[r2SCAN, static, by perturbation theory] AgNbCl6 in R3: powder average of the second-order non-linear coefficient d at zero frequency = 33.63 pm/V, maximum co-polarised NLO coefficient d in the static limit = 48.52 pm/V
[r2SCAN, static, by perturbation theory] Cs2TeSe3 in Cm: powder average of the second-order non-linear coefficient d at zero frequency = 26.05 pm/V, maximum co-polarised NLO coefficient d in the static limit = 56.12 pm/V